r2SCAN+rVV10 run on MnAu5Al in P4/mmm, neutral Mn vacancy, 28-atom cell finished: average DOS within approximately ±0.4 eV of the Fermi level = 0.298 states/eV per atom, electron spin polarization in an energy window around EF = -2.44 %, cell spin magnetic moment = 4.722 μ_B, maximum local spin moment = 4.511 μ_B
HSE06 run on In6YCa in P4/mmm, Sr atom occupying an Y lattice site, 1 in 4 finished: average DOS within approximately ±0.4 eV of the Fermi level = 0.411 states/eV per atom
PBEsol run on Al4Cu3Ag2Ti in Cm, neutral B interstitial defect, 30-atom cell finished: average DOS within approximately ±0.4 eV of the Fermi level = 0.472 states/eV per atom
BEEF-vdW run on Ti2AgAl5 in P4/mmm finished: average DOS within approximately ±0.4 eV of the Fermi level = 0.443 states/eV per atom
HSE06 run on AlCuNiNb in F-43m, neutral Nb vacancy, 32-atom cell finished: average DOS within approximately ±0.4 eV of the Fermi level = 0.245 states/eV per atom
optPBE-vdW run on Zn8IrMg3 in P3m1, neutral antisite Zn on the Mg sublattice (next to 1 Ir, 3 Mg and 12 Zn), 36-atom cell finished: average DOS within approximately ±0.4 eV of the Fermi level = 0.274 states/eV per atom
r2SCAN+SOC run on MoP2 in Cmc21, F substituting for P (5-fold site), 1 in 24 finished: average DOS within approximately ±0.4 eV of the Fermi level = 0.296 states/eV per atom
MVS run on AgIrBa2N in P4/mmm, neutral N vacancy, 30-atom cell finished: average DOS within approximately ±0.4 eV of the Fermi level = 0.451 states/eV per atom
r2SCAN+rVV10 run on W3TaSSe7 in Pm finished: average DOS within approximately ±0.4 eV of the Fermi level = 0.252 states/eV per atom
HSE06 run on Al2Ti in P63/mmc finished: average DOS within approximately ±0.4 eV of the Fermi level = 0.276 states/eV per atom
HSEsol run on Pd6NiAg in P4/mmm, neutral Pd-on-Ag antisite, 32-atom cell finished: average DOS within approximately ±0.4 eV of the Fermi level = 0.483 states/eV per atom, electron spin polarization in an energy window around EF = -53.48 %, cell spin magnetic moment = 13.19 μ_B, maximum local spin moment = 1.440 μ_B
N12 run on Rh3MnMg2 in P4/mmm finished: average DOS within approximately ±0.4 eV of the Fermi level = 0.794 states/eV per atom, maximum local spin moment = 3.237 μ_B
r2SCAN run on Hf4NiSi in I422 finished: average DOS within approximately ±0.4 eV of the Fermi level = 0.982 states/eV per atom
TASK run on CaMgY2O8 in Cm (remark: doubtful: the average over energy may be far from the value at the Fermi level itself, and can even change the other way) finished: average DOS within approximately ±0.4 eV of the Fermi level = 0.787 states/eV per atom
r2SCAN+D3(BJ) run on PdGaF6 in P-1, neutral F vacancy (site 3 of 3), 32-atom cell finished: average DOS within approximately ±0.4 eV of the Fermi level = 0.332 states/eV per atom
HSE06 run on PdLa4PSeS in P2/m finished: average DOS within approximately ±0.4 eV of the Fermi level = 0.470 states/eV per atom, G_VRH = 34.55 GPa, Young's modulus (Voigt–Reuss–Hill average) = 89.48 GPa, highest zone-center phonon frequency of the computed cell = 270.5 cm⁻¹, E_mix (ref. La4PdPS2 and La4PdPSe2, both P2/m) = -0.016 meV atom⁻¹, isotropic Poisson ratio (VRH) = 0.295